Task: estimate the r2SCAN on HSE06 geometries result for Be on Si's site next to P on Si's site in 4H-SiC [P63mc] (4H polytype, charge 0, spin 1/2, on the hexagonal site of Si and the quasi-cubic site of Si, about C1 symmetry, nucleus: Si with 4 C at 1.86 to 1.90 Å, 1.86 Å from the atom with the most spin, the 2nd highest in isotropic coupling's size of 3 such) (remark: the isotropic part lacks core polarization).
Answer: isotropic ²⁹Si hyperfine coupling a 24.7 MHz and axial ²⁹Si hyperfine coupling b (A∥ = a + 2b) 0.79 MHz